Calculated properties

tetragonal magnesium zinc oxide Mg3ZnO4 (space group P4/mmm), (110) slab, 6.3 Å thick film | MACE-MPA-0 (machine-learned potential) | surface energy σ 0.75 J/m^2
cubic Ba-Cd compound BaCd (space group Pm-3m) | PBE | unit-cell edge length a 4.260 Å | density 5.365 g/cm^3 | average nearest-neighbor distance 3.689 Å | mean separation ⟨d⟩ between barium and its 8 closest neighbors 3.689 Å; vs observed: a = 4.213 Å (B2)
rhombohedral indium gallium telluride InGaTe2 (space group R-3m) | r2SCAN+SOC (remark: doubtful: it includes the strain energy of another functional's geometry) | formation energy from the elements -0.29 eV atom⁻¹
GeSn3Si2N8 (space group Pm) | rev-vdW-DF2 | calculated energy band gap 1.33 eV
anatase-type tin dioxide, F substituting for O, 1/20 substitution | r²SCAN | unit-cell edge length a 4.015 Å | unit-cell parameter c 10.38 Å | mean dopant–neighbour distance over the 3 closest atoms 2.257 Å | change in average atomic volume 2.473 %
trigonal Zn2SSe (space group P3m1) | PBEsol | average volume per atom 20.7 Å³/atom
tetragonal cesium potassium fluoride CsKF2 (space group P4/mmm), (110) slab, 5.7 Å thick film | r2SCAN+D3(BJ) | calculated minimum direct band gap 5.100 eV
trigonal In2GaAs2Sb (space group P3m1), (11-20) slab, 4.3 Å thick film | WC (remark: doubtful: it includes the strain energy of another functional's geometry) | surface energy σ 0.40 J/m^2
tetragonal Ba2Ca2Hf3TiO12 (space group P-4) | LDA | formation energy from the elements -3.69 eV atom⁻¹
trigonal gallium vanadium carbide GaVC2 (space group P3m1) | PBEsol (remark: without LO-TO splitting) | highest phonon wavenumber at q = 0 (without LO–TO splitting) 693 cm^-1
CuH (space group P63mc), (10-10) surface, 4.9 Å film | PBE (remark: doubtful: it includes the strain energy of another functional's geometry) | surface energy σ 0.57 J/m^2
monoclinic In2Ga3As2N3 (space group C2) | PBEsol (remark: doubtful) | arithmetic mean of the Voigt and Reuss shear moduli 53.02 GPa | VRH Young's modulus 136.8 GPa | isotropic Poisson ratio (VRH) 0.290 | Vickers hardness (empirical model) 8.006 GPa | polycrystalline longitudinal sound velocity 5.372 km s⁻¹ | aggregate shear-wave velocity VS 2.920 km s⁻¹